Computed values

transition-state theory with Eckart tunneling on ωB97M-V//ωB97X-D3(BJ) predicts that the gas-phase oxidative addition Mo(EtCp)2 + SiH4 → MoH(EtCp)2(SiH3) (remark: this method missed its lab check on rates; spin-contaminated; needs a change of spin, so may be far slower; another path, which needs no crossing of spins, may set the rate; may be far slower at low pressure) has a singlet-channel log₁₀[k_∞(100 °C)/(cm³ molecule⁻¹ s⁻¹)] of -19.7, a singlet-channel log₁₀[k_∞(200 °C)/(cm³ molecule⁻¹ s⁻¹)] of -18.4, a singlet-channel log₁₀[k_∞(300 °C)/(cm³ molecule⁻¹ s⁻¹)] of -17.5 and a singlet-channel log₁₀[k_∞(400 °C)/(cm³ molecule⁻¹ s⁻¹)] of -16.8.

transition-state theory with Eckart tunneling on PW6B95-D3(BJ)//ωB97X-D3(BJ) gives the homogeneous gas-phase protolytic reaction between WHCl5 and H2 producing WH2Cl4 and HCl (remark: the same calculation in ωB97M-V missed its lab check on rates; a lower saddle may exist) a log10 of the bimolecular rate constant in cm³/(molecule·s) at 100 °C (high-pressure limit) of -25.1, a log10 of the bimolecular rate constant in cm³/(molecule·s) at 200 °C (high-pressure limit) of -22.4, a log10 of the bimolecular rate constant in cm³/(molecule·s) at 300 °C (high-pressure limit) of -20.5 and a log10 of the bimolecular rate constant in cm³/(molecule·s) at 400 °C (high-pressure limit) of -19.3.